Computed values

Q: What does r2SCAN+U+rVV10 give for cesium rubidium manganese chloride (Cs2RbMn2Cl7) in I4/mmm?
A: The mean Cs Bader volume is 37.2 Å³, the mean Rb Bader volume is 27.3 Å³, the mean Mn Bader volume is 11.2 Å³ and the mean Cl Bader volume is 30.7 Å³.

Q: What does DFT (r2SCAN) give for potassium sodium zinc fluoride (KNa2Zn2F7) in I4/mmm?
A: The mean K Bader volume is 17.4 Å³, the mean Na Bader volume is 9.3 Å³, the mean Zn Bader volume is 8.1 Å³ and the mean F Bader volume is 15.1 Å³.

Task: estimate the r2SCAN+rVV10 result for C20S2F14 in C2/m.
Answer: mean C Bader volume 8.1 Å³, mean S Bader volume 22.2 Å³ and mean F Bader volume 14.9 Å³

Q: What does r2SCAN+U give for Sr6ScCr(BO3)6 in R-3?
A: The mean Sr Bader volume is 16.1 Å³, the mean Sc Bader volume is 8.4 Å³, the mean Cr Bader volume is 7.6 Å³, the mean B Bader volume is 1.5 Å³ and the mean O Bader volume is 14.4 Å³.

Task: estimate the DFT (r2SCAN) result for the Co-Al compound CoAl4 in Cmmm.
Answer: mean Co Bader volume 29.7 Å³ and mean Al Bader volume 11.2 Å³

Q: What does DFT (r2SCAN) give for LaCoAl2 in Cmcm?
A: The mean La Bader volume is 22.8 Å³, the mean Co Bader volume is 25.4 Å³ and the mean Al Bader volume is 13.9 Å³.

Task: estimate the DFT (r2SCAN) result for the La-Ni-Cu compound La2Ni2Cu3 in C2/m.
Answer: mean La Bader volume 23.2 Å³, mean Ni Bader volume 17.0 Å³ and mean Cu Bader volume 17.7 Å³

Task: estimate the DFT (r2SCAN) result for the La-Pt-Sn compound La4PtSn3 in Pmm2.
Answer: mean La Bader volume 25.6 Å³, mean Pt Bader volume 34.1 Å³ and mean Sn Bader volume 36.4 Å³

Task: estimate the DFT (r2SCAN) result for the Sc-Pd-Au compound ScPd3Au3 in R-3.
Answer: mean Sc Bader volume 10.1 Å³, mean Pd Bader volume 16.6 Å³ and mean Au Bader volume 18.8 Å³

Q: What does DFT (r2SCAN) give for the La-Ni-Ag compound La2Ni15Ag2 in R-3m?
A: The mean La Bader volume is 19.0 Å³, the mean Ni Bader volume is 12.4 Å³ and the mean Ag Bader volume is 14.9 Å³.

Q: What does DFT (r2SCAN) give for the Ru-Pt compound RuPt4 in I4/m?
A: The mean Ru Bader volume is 13.1 Å³ and the mean Pt Bader volume is 15.4 Å³.

Q: What does DFT (r2SCAN) give for CaLaSi4 in I-4m2?
A: The mean Ca Bader volume is 14.2 Å³, the mean La Bader volume is 22.4 Å³ and the mean Si Bader volume is 22.9 Å³.

Q: What does r2SCAN+rVV10 give for RuSnSb6 in C2/m?
A: The mean Ru Bader volume is 20.0 Å³, the mean Sn Bader volume is 25.0 Å³ and the mean Sb Bader volume is 30.1 Å³.

Q: What does DFT (r2SCAN) give for the Sr-Ga-Al compound Sr3Ga8Al3 in Immm?
A: The mean Sr Bader volume is 18.4 Å³, the mean Ga Bader volume is 22.7 Å³ and the mean Al Bader volume is 18.3 Å³.

Task: estimate the r2SCAN+rVV10 result for TlHg3Sb2Br3 in Pbcm.
Answer: mean Tl Bader volume 33.1 Å³, mean Hg Bader volume 28.3 Å³, mean Sb Bader volume 30.2 Å³ and mean Br Bader volume 36.2 Å³

Q: What does DFT (r2SCAN) give for the Ho-Pd-Ga compound Ho4PdGa12 in Im-3m?
A: The mean Ho Bader volume is 16.3 Å³, the mean Pd Bader volume is 20.5 Å³ and the mean Ga Bader volume is 18.7 Å³.

Task: estimate the r2SCAN+rVV10 result for C4H6CuN6S2 in P21/c.
Answer: mean Cu Bader volume 11.8 Å³, mean C Bader volume 8.0 Å³, mean N Bader volume 13.8 Å³, mean H Bader volume 4.1 Å³ and mean S Bader volume 26.9 Å³

Q: What does DFT (r2SCAN) give for La5Ge3N9 in Aea2?
A: The mean La Bader volume is 19.4 Å³, the mean Ge Bader volume is 9.0 Å³ and the mean N Bader volume is 15.3 Å³.

Task: estimate the DFT (r2SCAN) result for cesium lithium hydride (Cs2LiH3) in Cmcm.
Answer: mean Cs Bader volume 41.2 Å³, mean Li Bader volume 4.1 Å³ and mean H Bader volume 19.1 Å³

Task: estimate the DFT (r2SCAN) result for gallium tantalum fluoride (GaTa2F11) in Ibam.
Answer: mean Ga Bader volume 22.2 Å³, mean Ta Bader volume 8.8 Å³ and mean F Bader volume 15.0 Å³

Q: What does DFT (r2SCAN) give for monoclinic SiP2O7?
A: The mean Si Bader volume is 2.4 Å³, the mean P Bader volume is 2.7 Å³ and the mean O Bader volume is 14.3 Å³.

Task: estimate the DFT (r2SCAN) result for scandium manganese germanide (Sc2MnGe2) in C2/m.
Answer: mean Sc Bader volume 12.3 Å³, mean Mn Bader volume 15.9 Å³ and mean Ge Bader volume 25.2 Å³

Q: What does r2SCAN+rVV10 give for lead palladium neptunium selenide (PbPdNpSe3) in P21/m?
A: The mean Pb Bader volume is 24.8 Å³, the mean Pd Bader volume is 18.8 Å³, the mean Np Bader volume is 20.6 Å³ and the mean Se Bader volume is 29.9 Å³.

Task: estimate the DFT (r2SCAN) result for K2RuO4 in Pnma.
Answer: mean K Bader volume 19.8 Å³, mean Ru Bader volume 12.6 Å³ and mean O Bader volume 18.3 Å³